Simulation summary

compound	symmetry	case	method	remark	result
gaseous PdF(hfac)	-	name: fluoro(hexafluoroacetylacetonato)palladium	ωB97M-V//ωB97X-D3(BJ)	-	C 2p share of the orbital emptied by vertical ionization 44 %; O 2p share of the orbital emptied by vertical ionization 38 %; Pd 4d share of the orbital emptied by vertical ionization 12 %; root-mean-square radius of the orbital emptied by vertical ionization 1.9 Å
Ni3Si	Pm-3m	Mo on Si's site	r²SCAN	-	Bader charge of Mo 0.84 e; magnetic moment of Mo 0 μB; relaxation volume 5.0 Å³; shortest Mo-Ni distance 2.48 Å
single nitrogen atom adsorbed on the clean α-Al2O3(1-102) surface	-	θ = 0.82 nm⁻²	HSE06-D3//r2SCAN+rVV10	not checked against measurements	adsorption energy (negative if bound) -0.90 eV; adsorption energy (against half a free N2 molecule) 4.01 eV
α-cristobalite SiO2(101) surface with 4.9 single silanol groups per nm²	-	band of the O-H stretch of weakly hydrogen-bonded OH bonded to Si (the higher in wavenumber of 2 such; 2 modes per cell) at the reacting site before the step O-H* + SiH2I2 → O-SiH2I* + HI, supercell cross-section 1.6 nm²	GGA-PBEsol	not checked against measurements	infrared intensity (per cell, field normal to the surface) 3.4 km/mol
gallium phosphide (GaP)	-	pair made of a substitutional Zn impurity at the Ga site and a substitutional Cd impurity at the Ga site, charge -1, spin 1/2, about Cs symmetry, nucleus: P with 3 Ga at 2.33 to 2.35 Å and 1 Cd at 2.51 Å, 4.07 Å from the atom with the most spin	HSE	-	net spin on the atom (in its Voronoi cell) 0.088 electrons; net s spin on the atom (in its PAW sphere) 0.003 electrons; net p spin on the atom (in its PAW sphere) 0.053 electrons
oxygen vacancy (V_O) close to the interface of ZnO(11-20) with amorphous Al2O3	-	interface 2, 5.6 Å into ZnO, 4×Zn coordination	HSE	one site in one model; a metastable level; this method missed its lab check; includes rebonding	vertical level above valence band of ZnO (charge +1 to 0) 2.55 eV; relaxation energy after the vertical transition (charge +1 to 0) 1.17 eV; vertical level above valence band of ZnO (charge 0 to +1) 0.21 eV; relaxation energy after the vertical transition (charge 0 to +1) 1.17 eV; mass-weighted displacement ΔQ between the charge states (+1/0) 5.8 amu^½ Å
organosilicate glass (SiCOH) with CH3/Si = 1/3 (Si30C10O55H30 model)	-	reaction Si-CH3 + HBr → Si-Br + CH4 of one molecule with one Si-CH3 bond, one bond chosen for product stability, 1.84 Å long, coordination 3 O + 1 C at the attacked Si and 3 H + 1 Si at the leaving C, angles to the bond at that C 111°, 111°, 111°	rev-vdW-DF2 on r2SCAN+rVV10 geometries	the same calculation in r2SCAN+rVV10 missed its lab check on reaction energies; the glass is a bond-switching model	reaction energy (from the free gas and the empty glass, with the by-product removed to the gas, negative if favourable) -0.94 eV
MgO	Fm-3m	N on O's site next to a vacancy of Mg, charge 0, spin 1/2, about Cs symmetry, nucleus: Mg with 5 O at 2.00 to 2.15 Å, 2.55 Å from the atom with the most spin	HSE	this charge is never the stable one	quadrupole coupling eQVzz/h of ²⁵Mg 10.8 MHz; field-gradient asymmetry η 0.29; net spin on the atom (in its Voronoi cell) 0.006 electrons
CH3C(C)NH2 adsorbed on the Pt (111) facet	-	-	rev-vdW-DF2	-	net Bader charge on the adsorbate 0.23 e; work function change on adsorption (one adsorbate per 1.29 nm²) -1.39 eV; highest harmonic wavenumber of the adsorbate 3537 cm-1
clean (110) surface of GaAs	-	F atom (bonded to As of the surface) of reacted XeF2 (split into Xe (with no bond to the surface), F (on Ga) and F (on As)), θ = 0.74 nm⁻²	r2SCAN+rVV10	other products may be lower	bond length F-As (to the surface) 1.77 Å; height above the adsorbate-free surface's top heavy atom 0.9 Å
reaction Ru(C2H5)Cp(CO)2* + O* → Ru(C2H5)Cp(CO)* + CO2* on Ru(10-15) precovered with 5.9 O per nm²	-	cell cross-section 1.69 nm^2	harmonic transition-state theory on optB88-vdW//rev-vdW-DF2	the same calculation in rev-vdW-DF2 missed its lab check on clean surfaces' barriers; the layer rearranges into a higher form than its reference, and a lower one may exist; the barrier may be far too high, as the path may not begin at the reactant's lowest pose; the search may have missed a lower arrangement of the layer; the barrier may be too low, as DFT didn't follow the whole path; DFT didn't follow the whole path; may be too fast, as any rise to the separated fragments isn't counted	log10 of the forward rate constant in s⁻¹ (200 °C, per site at unit coverages) -1.1; log10 of the forward rate constant in s⁻¹ (300 °C, per site at unit coverages) 1.3; log10 of the forward rate constant in s⁻¹ (400 °C, per site at unit coverages) 3.1
a-In-Ga-O (cation ratio In:Ga = 1:2)	-	O atom (neighbours Ga at 1.80 Å (which has 4 O), Ga at 1.90 Å (4 O), In at 2.20 Å (5 O); 2.41 Å from the defect) at interstitial H (charge -1; as H on metal; nearest metals Ga at 1.7 Å, In at 1.9 Å, In at 2.4 Å, Ga at 2.9 Å and Ga at 3.4 Å)	LAK on r2SCAN geometries	such values missed their lab check; a learned potential made the glass; usually not the lowest form at this charge	quadrupole coupling C_Q of ¹⁷O 3.11 MHz; field-gradient asymmetry η 0.77
single Al adatom at a B-type step on Al(111) with Ti in every other edge site	-	-	transition-state theory on r2SCAN+rVV10 with PBEsol's prefactor	this method missed its lab check on barriers; the slab's magnetism may be an artefact; the added element's arrangement is assumed	rate per path of descending the step by a hop (25 °C) 1.1e+06 s⁻¹; rate per path of descending the step by a hop (100 °C) 2.2e+07 s⁻¹; rate per path of descending the step by a hop (250 °C) 6.4e+08 s⁻¹; rate per path of descending the step by a hop (400 °C) 4.1e+09 s⁻¹
Zn monomer on Au(111)	-	-	transition-state theory on r2SCAN+rVV10	this method missed its lab check on barriers; only a scale, as the barrier is under 3 kT	rate per path of hopping in the easiest direction (250 °C) 2.4e+11 s⁻¹; rate per path of hopping in the easiest direction (400 °C) 3.8e+11 s⁻¹
zinc-blende GeSi	-	substitutional Ni impurity at the Si site, an ordered alloy, charge +1, spin 1/2, about C3v symmetry, nucleus: Ge with 1 Ni at 2.34 Å and 3 Si at 2.39 to 2.43 Å, 2.34 Å from the atom with the most spin, mean of 3 alike	HSE	sensitive to the k-mesh; rough, as it's sensitive to the k-mesh; the isotropic part lacks core polarization	isotropic ⁷³Ge hyperfine coupling a -14.4 MHz; axial ⁷³Ge hyperfine coupling b (A∥ = a + 2b) -1.09 MHz
SiH2(NEt2)2 adsorbed on bare Cu2O(111)	-	adsorbed without dissociation, 0.81/nm²	ωB97M-V//r2SCAN+rVV10	not checked against measurements; at best metastable, as a reacted form is lower in r2SCAN+rVV10	adsorption energy (negative if bound) -2.33 eV